Crystal, Symmetry, System, Method, Density of states within about 0.2 eV of the Fermi level [states/eV per atom]
Ag1 Al4 Co2 Ni1, Cmmm, -, HSE06 hybrid DFT, 0.334
Pd8Zn2Sb, C2/m, "(110) surface, 11.6 Å film", r2SCAN meta-GGA, 0.443
Au2 Pd1 Sn4(0 1 0) surface, C2/m, 8.3 Å thin film, r2SCAN+SOC, 0.489
Au1 In2 Ni2, P4/mbm, -, HSE06 hybrid DFT, 0.370